{"compound": "Zn2SnS4", "space_group": "I-4", "system": "on the lattice of Zn2SnSe4", "method": "HSE06", "wavenumber of the lowest-lying optical phonon at the Brillouin zone centre (negative if imaginary) [cm-1]": 92.95}
{"compound": "Pd2 Ta1", "space_group": "I4/mmm", "method": "TM", "density of states within about 0.2 eV of the Fermi energy [states/eV per atom]": 0.523, "mean Fermi speed [10⁵ m/s]": 3.965}